Computed values

At the DFT (r2SCAN) level, Pd2CuZn (Fm-3m) shows a R(450 nm) of 54 %, a R(550 nm) of 59 %, a R(633 nm) of 64 % and a R(650 nm) of 64 %.